DFT results

r2SCAN ΔSCF on HSE06 geometries run on orthorhombic Hf0.5Zr0.5O2(100) on amorphous Al2O3, O atom (bonded to 1 Al at 1.77 Å, 1 Hf at 2.10 Å and 1 Zr at 2.10 Å; 4.8 Å from the defect's centre; 0.1 Å into the orthorhombic Hf0.5Zr0.5O2 from the interface) at interstitial O (charge -2; 3.4 Å into the amorphous Al2O3 from the interface) in a stack (remark: atoms' shifts narrowly missed their lab check; one small model of the interface; the alloy is an ordered stand-in; includes a wider rearrangement of the stack; a lower structure may be missing) finished: core-level O 1s binding-energy shift (relative to the same atom without the defect) = -0.34 eV